First-principles data

formula & case & theory & remark & result \\
\hline
a-In–Ga–Zn–O with cation ratio In:Ga:Zn = 1:2:1 & O atom (bonded to 2 In, 1 Ga and 1 Zn at 2.00 to 2.19 Å), defect-free quenched configuration #8 & LAK on r2SCAN geometries & such values missed their lab check; a learned potential made the glass & quadrupole coupling C_Q of ¹⁷O 1.64 MHz \\
gaseous TeCl(NH2) & name: amidochlorotellurium & binary-encounter-Bethe (BEB) theory on Hartree-Fock orbitals with an ωB97M-V threshold & this method missed its lab check & peak total electron-impact ionization cross section 10.6 Å² \\